We ran SCAN on Na$_4$ZnAsP [R3m] (remark: doubtful: it includes the strain energy of another functional's geometry) and found that its alloy formation enthalpy from the R$\bar{3}$m parent compounds Na$_4$ZnAs$_2$ and Na$_4$ZnP$_2$ is 1.408 meV per atom.
We ran EAM (force field) on CoNi$_2$Cu [R$\bar{3}$m] and found that its isotropic shear modulus μ (Hill approximation) is 74.51 GPa, its Hill-averaged Young's modulus is 193.6 GPa, its second-order elastic constant C$_{11}$ is 287.3 GPa, its second-order elastic constant C$_{12}$ is 111.5 GPa, its second-order elastic constant C$_{13}$ is 86.44 GPa and its second-order elastic constant C$_{33}$ is 302.0 GPa.
When ordered BeZnTe$_{1.5}$Se$_{0.5}$ [C2] is calculated with PET-MAD-S 1.6 (machine-learned potential), the atomic volume is 23.9 Å^3/atom.
When Ba$_3$SeTe$_2$ [P$\bar{3}$m1] is calculated with PBE0, the computed lowest direct band-gap energy E$_{dir}$ is 3.442 eV.
We ran r2SCAN on Ga$_3$AlPBi$_3$ [Amm2] and found that its lowest optical-branch frequency at the BZ center (negative for an imaginary mode) is 30.48 cm^-1.
When Na$_2$Li$_2$SnO$_4$ [C2/m] (uniaxial strain ∥ [100]: -1.5%) is calculated with LDA, the atomic volume is 11.4 Å^3/atom.
When TiV$_3$O$_6$ [R3] is calculated with r2SCAN+rVV10, the largest local magnetic moment (spin contribution) is 1.871 μ_B and the alloy formation enthalpy from the R$\bar{3}$c parent compounds V$_2$O$_3$ and Ti$_2$O$_3$ is -33.45 meV per atom.
When ordered Sr$_{0.5}$Ca$_{0.5}$AlSiO$_4$F [C2] ((010) biaxial strain, ε = -0.75%) is calculated with HSE06, the computed energy band gap is 7.23 eV.
We ran HSE06+D3 on CBiO$_3$ [R$\bar{3}$m] (remark: without LO-TO splitting) and found that its highest optical phonon frequency at Γ is 1538 cm^-1.
We ran HSE06 on Y2GeS [I-42d] and found that its computed lowest direct band-gap energy E$_{dir}$ is 0.892 eV and its hole eff. mass (directional harmonic avg.) is 0.900 m0.
We ran PBEsol on La$_4$RuIrAg$_2$ [Pm] and found that its atomic volume is 25.4 Å^3/atom.
We ran r2SCAN on Rb2KTeH [P4/mmm] (+1% uniaxial strain along [100]) and found that its lowest optical-branch frequency at the BZ center (negative for an imaginary mode) is 39.28 cm^-1, its ⟨ε$_∞$⟩ is 3.566 and its long-wavelength refractive index n$_∞$ averaged over polarisation directions is 1.888.